Simulation summary

r2SCAN run on Cu2MgSnSe4 in Pmn21, (010) surface finished: ionization energy = 5.14 eV
r2SCAN+rVV10 run on BiI3-type vanadium tribromide, (0001) slab finished: ionization energy = 6.42 eV
r2SCAN run on PbIn2O5 in No. 63, (110) slab finished: ionization energy = 6.64 eV
r2SCAN run on Zn2BeO3 in No. 9, (010) slab finished: ionization energy = 6.57 eV
r2SCAN run on chalcopyrite copper thiogallate in No. 122, (110) slab finished: ionization energy = 5.49 eV
r2SCAN run on orthorhombic perovskite zinc metagermanate, (120) slab finished: ionization energy = 7.38 eV
r2SCAN+rVV10 run on K2Cu2ZrTe4 in No. 42, (100) slab finished: ionization energy = 3.74 eV
r2SCAN run on Ga4GeS4 in Pa-3, (111) surface finished: ionization energy = 6.03 eV
r2SCAN+rVV10 run on Cd6SiTe8 in No. 216, (110) slab finished: ionization energy = 5.21 eV
r2SCAN run on Lu2CdO4 in Fd-3m, (100) surface finished: ionization energy = 4.92 eV
r2SCAN run on Sr4Ge3O10 in No. 139, (001) slab finished: ionization energy = 3.68 eV
r2SCAN run on LaAg3S3 in No. 148, (0001) slab finished: ionization energy = 5.59 eV